At the r2SCAN level, tetragonal HgAs2 (I4122) shows a ΔHf of 0.0 eV/atom.

According to LDA, a sheet of WS2 (two layers, parallel, S over a hollow) (remark: doubtful) has an electron affinity (EA) of 4.1 eV.

According to optB88-vdW, rhombohedral La2CF (R-3m) has a volume per atom of 20 Å^3/atom.

At the LDA level, anatase TiO2 (I41/amd) shows a total (electronic + ionic) dielectric constant of 42. As measured, it has a static permittivity of 31 (anatase, 298 K, at 1 MHz).

According to rVV10, hexagonal ordered W0.5Mo0.5Se2 (P-6m2) has a ΔHf of -0.5 eV/atom.

At the PET-MAD-S 1.6 (machine-learned potential) level, orthorhombic V2NbCN2 (Amm2) shows a Voigt–Reuss–Hill shear modulus of 137.3 GPa, an E_Hill of 347.0 GPa, a highest Γ-point phonon frequency of the simulation cell of 752.1 cm-1, a Poisson's ratio (Hill) of 0.264, a polycrystalline longitudinal sound velocity of 8.123 km/s and a transverse acoustic velocity vT in polycrystalline form of 4.602 km/s.

At the PBE0@PBE level, HfSnGeSiO8 (P2) (2 + 2 superlattice) shows a calculated band-gap energy of 5.0 eV.

According to r2SCAN, orthorhombic CsSnClBr2 (Pmmm) has a directionally averaged hole effective mass (harmonic mean) of 0.364 m_0.

According to PBEsol, trigonal CoCuIn (P3m1) has a DOS near EF (about ±0.4 eV) of 1.011 states/eV per atom, a spin polarisation in the vicinity of the Fermi level of -60.63 % and a largest atomic spin magnetic moment of 1.479 μB.

According to PBE+D3(BJ), Sb2STeI2 (Pmn21) has a calculated band-gap energy of 0.9 eV.

According to GLLB-SC, tetragonal AlGaPAs (P-4m2) (2 + 2 superlattice) has an effective mass of electrons of 0.31 m_0.

At the PET-OMat-S (machine-learned potential) level, orthorhombic ordered In0.5Al0.5As (Pmc21) shows a volume per atom of 26 Å^3/atom.

At the PET-OMat-S (machine-learned potential) level, trigonal NbMoCr2Al2C2 (P3m1) (1 + 1 superlattice) shows an incompressibility of 167 GPa.

At the PBEsol level, rhombohedral LaYLuAlO6 (R3) (2 + 2 superlattice) shows a ΔHf of -3.3 eV/atom.

According to r2SCAN, cubic BaCl2 (Fm-3m) has a polycrystalline longitudinal sound velocity of 3.768 km/s, a transverse acoustic velocity vT in polycrystalline form of 1.927 km/s and a Debye temperature derived from elastic moduli of 200.5 K.

At the PBE level, A-type Y2O3 (P-3m1) shows a cell parameter a of 3.670 Å, a cell length c of 5.898 Å, a density ρ of 5.451 g/cm^3, a nearest-neighbor distance averaged over all atoms of 2.280 Å and an average distance between Y and its 7 nearest neighbours of 2.385 Å. In the lab, Y2O3 (cubic, Ia-3) shows a density of 5.03 g/cm³ (theoretical density).